{"formula": "Ag₂HgP₂", "sg": "C2/m", "xc": "r2SCAN+rVV10", "formation energy per atom [eV/atom]": 0.04}
{"formula": "CsNa₅S₃", "sg": "P4/nmm", "xc": "DFT (r2SCAN)", "formation energy per atom [eV/atom]": -1.28}